Relaxed structures from a DFT study of Cu(hfac)(cod) adsorbed on Al-terminated θ-CuAl2(001)

They can include metastable forms and reference structures, such as a clean host or a free molecule. Learned potentials proposed many of the starting structures, and made any amorphous part.

A slab (Al80C13Cu31F6H13O2), relaxed in rev-vdW-DF2 with the first 60 atoms held:
145
Lattice="13.5152 0 0 0 13.5152 0 0 0 27.5" pbc="T T F"
Al 2.275 0.068 6
Al 5.474 0.428 6
Al 13.447 2.275 6
Al 3.131 2.635 6
Al 7.681 2.771 6
Al 10.88 3.131 6
Al 5.338 4.978 6
Al 8.537 5.338 6
Al 13.087 5.474 6
Al 2.771 5.834 6
Al 10.744 7.681 6
Al 0.428 8.041 6
Al 4.978 8.177 6
Al 8.177 8.537 6
Al 2.635 10.384 6
Al 5.834 10.744 6
Al 10.384 10.88 6
Al 0.068 11.24 6
Al 8.041 13.087 6
Al 11.24 13.447 6
Cu 0 0 7.218
Cu 9.461 1.352 7.218
Cu 5.406 2.703 7.218
Cu 1.352 4.055 7.218
Cu 10.812 5.406 7.218
Cu 6.758 6.758 7.218
Cu 2.703 8.109 7.218
Cu 12.164 9.461 7.218
Cu 8.109 10.812 7.218
Cu 4.055 12.164 7.218
Al 3.987 0.924 8.435
Al 7.186 1.284 8.435
Al 11.736 1.419 8.435
Al 1.419 1.779 8.435
Al 9.393 3.627 8.435
Al 12.591 3.987 8.435
Al 3.627 4.122 8.435
Al 6.826 4.482 8.435
Al 1.284 6.33 8.435
Al 4.482 6.69 8.435
Al 9.033 6.826 8.435
Al 12.232 7.186 8.435
Al 6.69 9.033 8.435
Al 9.889 9.393 8.435
Al 0.924 9.529 8.435
Al 4.122 9.889 8.435
Al 12.096 11.736 8.435
Al 1.779 12.096 8.435
Al 6.33 12.232 8.435
Al 9.529 12.591 8.435
Cu 0 0 9.653
Cu 9.461 1.352 9.653
Cu 5.406 2.703 9.653
Cu 1.352 4.055 9.653
Cu 10.812 5.406 9.653
Cu 6.758 6.758 9.653
Cu 2.703 8.109 9.653
Cu 12.164 9.461 9.653
Cu 8.109 10.812 9.653
Cu 4.055 12.164 9.653
Al 2.274 0.054 10.834
Al 5.509 0.407 10.801
Al 13.428 2.298 10.814
Al 3.121 2.594 10.791
Al 7.7 2.785 10.808
Al 10.899 3.142 10.812
Al 5.323 4.984 10.796
Al 8.536 5.33 10.821
Al 13.077 5.509 10.79
Al 2.787 5.831 10.82
Al 4.974 8.194 10.818
Al 8.226 8.546 10.753
Al 2.61 10.376 10.798
Al 5.838 10.719 10.819
Al 10.4 10.866 10.833
Al 0.09 11.218 10.778
Al 8.054 13.084 10.833
Al 11.245 13.415 10.822
Al 10.766 7.707 10.87
Al 0.412 8.06 10.863
Cu 0 0.006 12.133
Cu 9.491 1.346 12.14
Cu 5.421 2.684 12.108
Cu 1.361 4.052 12.114
Cu 10.788 5.46 12.127
Cu 6.751 6.756 12.114
Cu 12.19 9.436 12.095
Cu 8.143 10.812 12.143
Cu 4.054 12.14 12.128
Cu 2.656 8.116 12.168
Al 3.675 4.157 13.027
Al 1.083 6.375 12.968
Al 9.038 7.068 12.953
Al 1.721 11.905 12.995
Al 3.965 0.917 13.077
Al 7.19 1.233 13.08
Al 11.798 1.579 13.059
Al 1.486 1.765 13.071
Al 9.373 3.645 13.093
Al 6.874 4.459 13.073
Al 4.476 6.656 13.083
Al 6.692 9.038 13.084
Al 4.174 9.855 13.092
Al 12.192 11.681 13.149
Al 6.341 12.265 13.085
Al 9.692 12.564 13.063
Al 12.597 4.129 13.186
Al 0.841 9.412 13.383
Al 10.014 9.645 13.361
Al 12.006 7.254 13.477
Cu 0.043 5.622 15.017
O 11.332 7.829 15.026
O 0.438 9.207 15.138
C 10.804 9.113 15.271
H 2.681 5.295 15.377
C 11.779 10.094 15.805
C 13.143 10.066 15.775
H 1.842 3.156 15.924
F 8.739 8.053 15.913
H 12.096 3.577 16.051
F 1.468 11.586 16.091
C 1.968 5.25 16.213
H 1.865 7.356 16.206
H 11.262 5.772 16.317
C 9.671 8.976 16.285
H 11.342 10.903 16.393
F 9.014 10.156 16.466
C 12.695 4.263 16.661
C 1.545 6.442 16.718
C 0.391 11.007 16.694
C 1.72 3.87 16.758
C 12.208 5.534 16.814
H 12.443 7.584 17.243
F 13.152 12.015 17.198
C 0.334 3.64 17.41
H 0.166 2.554 17.466
H 2.511 3.61 17.486
F 10.096 8.58 17.526
C 12.728 6.628 17.705
F 0.894 10.314 17.761
C 0.735 6.633 17.971
H 0.338 4.005 18.446
H 0.991 7.611 18.405
H 1.007 5.874 18.716
H 12.186 6.589 18.669
